Simulation summary

Calculations on the Co-Cu compound CoCu₅ (space group P4/mmm) with MACE-MPA-0 (machine-learned potential) yield an enthalpy of formation of 0.06 eV atom⁻¹.
With DFT-HSE06, we obtain for Cd1 S1 Se2 Zn2 (space group Cm) (uniaxially strained by +3% along [100]) a computed E_g of 1.99 eV.
With DFT-PBEsol, we obtain for CuAl3P2Te2 (space group P-4m2) an enthalpy of formation of -0.40 eV atom⁻¹.
With DFT-PBEsol, we obtain for LaAlSeS (space group Pm) a B_0 of 62 GPa.